According to LDA, PdO2F2 (P-1) (remark: doubtful: it relaxed to a cell whose proportions differ from the given one's by over 8%) has a reciprocal of the direction-averaged inverse hole effective mass of 2.854 m₀.

At the TM level, Sn2HfSiO6 (R3, No. 146) shows a reciprocal of the direction-averaged inverse hole effective mass of 0.470 m₀.

According to MVS, cubic ScPb2TaO6 (Fm-3m, No. 225) has a reciprocal of the direction-averaged inverse hole effective mass of 0.466 m₀.

According to LDA, CCl3F3Sn (C2/m) has a reciprocal of the direction-averaged inverse hole effective mass of 4.008 m₀.

According to HSE06, 2H-SrNiO3 (+2.4% biaxial strain in the (11-20) plane, other dimensions held) (remark: doubtful) has a reciprocal of the direction-averaged inverse hole effective mass of 3.403 m₀.

According to r²SCAN+D3(BJ), C3H5NS2 (P-1, No. 2) (at 4.5 GPa) has a reciprocal of the direction-averaged inverse hole effective mass of 0.948 m₀.

At the MVS level, α-cristobalite SiO2 (P41212) shows a reciprocal of the direction-averaged inverse hole effective mass of 1.814 m₀.

At the r²SCAN level, Ag3SO4F (P-43m) shows a reciprocal of the direction-averaged inverse hole effective mass of 1.360 m₀.

At the r²SCAN+rVV10 level, W3S2Se2Te2 (P3m1, No. 156) (at 1 GPa) shows a reciprocal of the direction-averaged inverse hole effective mass of 1.021 m₀.

According to r²SCAN, Mg4Cd4Te3SSe4 (P1, No. 1) (on the lattice of Mg4Pb4Te3SSe4) (remark: doubtful) has a reciprocal of the direction-averaged inverse hole effective mass of 0.473 m₀.

At the rVV10 level, C7H8N4S (P21, No. 4) shows a reciprocal of the direction-averaged inverse hole effective mass of 3.685 m₀, a VRH shear modulus G of 5.82 GPa, a VRH Young's modulus of 15.33 GPa and a VRH Poisson's ratio of 0.318.

According to rVV10, C16H4Cl4N4 (P-1) (at 6 GPa) (remark: doubtful) has a reciprocal of the direction-averaged inverse hole effective mass of 1.927 m₀.

According to r²SCAN+rVV10, C10H10F6ClN2P (C2/m) (remark: doubtful) has a reciprocal of the direction-averaged inverse hole effective mass of 6.081 m₀.

According to r²SCAN, CuAu-ordered InGaP2 (P-4m2) (on the lattice of InAlP2) has a reciprocal of the direction-averaged inverse hole effective mass of 0.202 m₀.

At the r²SCAN+SOC level, Li2NaTaSe2S2 (Fmm2, No. 42) shows a reciprocal of the direction-averaged inverse hole effective mass of 1.255 m₀.

At the HSE06+D3(BJ) level, C12H16CdN2S8 (C2/m) (remark: doubtful) shows a reciprocal of the direction-averaged inverse hole effective mass of 2.909 m₀.